1. Al3In5 (Amm2, orthorhombic): r2SCAN (remark: doubtful: the cell and its end members may not have kept one structure) energy of mixing from Al and In in the P63/mmc structure 178.6 meV/atom